Computed values

DFT-r2SCAN gives Ta5W4C10 (P-1) a crystallographic density Dx of 13.70 g cm⁻³, an energy relative to competing phases of 247 meV/atom, a cohesive energy Ec of 7.95 eV atom⁻¹ and a total density of states (TDOS) at EF of 0.23 per eV per atom.
DFT-r2SCAN predicts that La47MgNi15O (Cm) has a crystallographic density Dx of 6.40 g cm⁻³, an energy relative to competing phases of 29 meV/atom, a cohesive energy Ec of 4.28 eV atom⁻¹ and a total density of states (TDOS) at EF of 1.00 per eV per atom.
DFT-r2SCAN predicts that B5C3N4 (R-3m) has a crystallographic density Dx of 2.10 g cm⁻³, an energy relative to competing phases of 84 meV/atom and a cohesive energy Ec of 6.93 eV atom⁻¹.
r2SCAN+rVV10 gives K3Na2In4I9 (Immm) a crystallographic density Dx of 4.29 g cm⁻³, an energy relative to competing phases of 28 meV/atom and a cohesive energy Ec of 2.69 eV atom⁻¹.
DFT-r2SCAN gives Na2Sr2(O2)3 (I2_13) a crystallographic density Dx of 3.95 g cm⁻³, an energy relative to competing phases of 68 meV/atom and a cohesive energy Ec of 3.95 eV atom⁻¹.
SCAN gives CaAs2O6 (P-31m) a crystallographic density Dx of 4.61 g cm⁻³.
DFT-r2SCAN gives Cs3Ti8O16 (Cm) a crystallographic density Dx of 3.91 g cm⁻³, an energy relative to competing phases of 27 meV/atom and a cohesive energy Ec of 6.21 eV atom⁻¹.
DFT-r2SCAN gives LiYb6Cu22 (Fm-3m) a crystallographic density Dx of 9.22 g cm⁻³, an energy relative to competing phases of 36 meV/atom, a cohesive energy Ec of 3.57 eV atom⁻¹ and a total density of states (TDOS) at EF of 0.61 per eV per atom.
In experiments on Hg6Si2O7 (C2/m), the density is 9.4 g/cm³ (edgarbaileyite, directly measured). DFT-r2SCAN gives edgarbaileyite (Hg6Si2O7) a crystallographic density Dx of 8.89 g cm⁻³, an energy relative to competing phases of -38 meV/atom and a cohesive energy Ec of 3.52 eV atom⁻¹.
DFT-r2SCAN predicts that NiTi7O16 (P-1) has a crystallographic density Dx of 4.49 g cm⁻³, an energy relative to competing phases of 42 meV/atom and a cohesive energy Ec of 6.43 eV atom⁻¹.
DFT-r2SCAN predicts that Nb6AlBi (P4/mmm) has a crystallographic density Dx of 8.32 g cm⁻³, an energy relative to competing phases of 74 meV/atom, a cohesive energy Ec of 5.64 eV atom⁻¹ and a total density of states (TDOS) at EF of 0.66 per eV per atom.
r2SCAN+rVV10 predicts that CsBaTa3Ru8In2Sn5 (Pmmm) has a crystallographic density Dx of 10.78 g cm⁻³, an energy relative to competing phases of 100 meV/atom, a cohesive energy Ec of 5.53 eV atom⁻¹ and a total density of states (TDOS) at EF of 0.05 per eV per atom.
r2SCAN+rVV10 gives RbNa2Th6Mg8P8N6H (I4/mmm) a crystallographic density Dx of 5.40 g cm⁻³, an energy relative to competing phases of -2 meV/atom and a cohesive energy Ec of 4.89 eV atom⁻¹.
r2SCAN+rVV10 predicts that ZnSeCl (P-3m1) has a crystallographic density Dx of 3.77 g cm⁻³, an energy relative to competing phases of 267 meV/atom and a cohesive energy Ec of 2.62 eV atom⁻¹.
Measurements on InN (hexagonal, P63mc) find a density of 6.88 g/cm³ (298 K). Measurements on InN (wurtzite, P63mc) find a cohesive energy of 3.99 eV per atom. r2SCAN+rVV10 predicts that 4H-InN has a crystallographic density Dx of 6.91 g cm⁻³, an energy relative to competing phases of 7 meV/atom and a cohesive energy Ec of 3.87 eV atom⁻¹.
DFT-r2SCAN predicts that Ta4Mo9As4 (C2/m) (no spin) has a crystallographic density Dx of 10.99 g cm⁻³, a cohesive energy Ec of 5.73 eV atom⁻¹ and a total density of states (TDOS) at EF of 0.554 per eV per atom.
DFT-r2SCAN predicts that Na2PdSnSe4 (I4/mcm) has a crystallographic density Dx of 4.97 g cm⁻³, an energy relative to competing phases of 33 meV/atom and a cohesive energy Ec of 3.22 eV atom⁻¹.
DFT-r2SCAN gives La2Pd6Si (R-3m) a crystallographic density Dx of 9.33 g cm⁻³, an energy relative to competing phases of -5 meV/atom, a cohesive energy Ec of 5.02 eV atom⁻¹ and a total density of states (TDOS) at EF of 0.39 per eV per atom.
r2SCAN+rVV10 predicts that KTi8Nb4TlPb2Sn3 (C2/m) has a crystallographic density Dx of 7.46 g cm⁻³, an energy relative to competing phases of 52 meV/atom, a cohesive energy Ec of 4.81 eV atom⁻¹ and a total density of states (TDOS) at EF of 0.79 per eV per atom.
DFT-PBEsol gives Zr2V2O (Fd-3m) a crystallographic density Dx of 6.87 g cm⁻³, an energy relative to competing phases of 40 meV/atom and a total density of states (TDOS) at EF of 0.97 per eV per atom.
r2SCAN+U gives Li3Mo4O8 (P2) a crystallographic density Dx of 5.38 g cm⁻³.
DFT-r2SCAN gives Zr2Ir4ZnAl (I4/mmm) a crystallographic density Dx of 13.83 g cm⁻³, a cohesive energy Ec of 6.46 eV atom⁻¹ and a total density of states (TDOS) at EF of 0.287 per eV per atom.
DFT-r2SCAN gives Zr3NiP2 (Pnma) a crystallographic density Dx of 6.51 g cm⁻³, an energy relative to competing phases of 18 meV/atom, a cohesive energy Ec of 5.99 eV atom⁻¹ and a total density of states (TDOS) at EF of 0.56 per eV per atom.
optB86b-vdW predicts that CuAu7(SeO3)8 (P-1) has a crystallographic density Dx of 6.55 g cm⁻³ and an energy relative to competing phases of 47 meV/atom.
r2SCAN+rVV10 gives Zr2TiSe2 (I4/mmm) a crystallographic density Dx of 6.21 g cm⁻³, a cohesive energy Ec of 5.65 eV atom⁻¹ and a total density of states (TDOS) at EF of 0.488 per eV per atom.
DFT-r2SCAN predicts that Mn2AuTe6 (Pbca) has a crystallographic density Dx of 7.14 g cm⁻³, an energy relative to competing phases of 47 meV/atom, a cohesive energy Ec of 2.86 eV atom⁻¹ and a total density of states (TDOS) at EF of 0.25 per eV per atom.
DFT-r2SCAN predicts that BiSc3(BO3)4 (R-3) has a crystallographic density Dx of 4.49 g cm⁻³, an energy relative to competing phases of 4 meV/atom and a cohesive energy Ec of 6.61 eV atom⁻¹.
DFT-r2SCAN gives Pd5Pb3 (C2/c) a crystallographic density Dx of 12.63 g cm⁻³, an energy relative to competing phases of 10 meV/atom, a cohesive energy Ec of 3.91 eV atom⁻¹ and a total density of states (TDOS) at EF of 0.54 per eV per atom.
DFT-r2SCAN gives Sr5Pt6Ga6 (Im-3m) a crystallographic density Dx of 8.96 g cm⁻³, a cohesive energy Ec of 4.33 eV atom⁻¹ and a total density of states (TDOS) at EF of 0.609 per eV per atom.
r2SCAN+rVV10 gives Na26Li2Mg24RhBi25 (P2) a crystallographic density Dx of 4.96 g cm⁻³, an energy relative to competing phases of 45 meV/atom, a cohesive energy Ec of 2.35 eV atom⁻¹ and a total density of states (TDOS) at EF of 0.17 per eV per atom.
DFT-r2SCAN predicts that Li2GdAlNb20O32 (P1) has a crystallographic density Dx of 5.76 g cm⁻³, an energy relative to competing phases of 123 meV/atom and a cohesive energy Ec of 6.62 eV atom⁻¹.
Measurements on V (Im-3m) find a density of 6.11 g/cm³ (bcc) and a cohesive energy of 514.2 kJ/mol, or 5.329 eV per atom (enthalpy of atomization). DFT-r2SCAN gives V (Im-3m) a crystallographic density Dx of 6.38 g cm⁻³, an energy relative to competing phases of 0 meV/atom, a cohesive energy Ec of 4.67 eV atom⁻¹ and a total density of states (TDOS) at EF of 1.67 per eV per atom.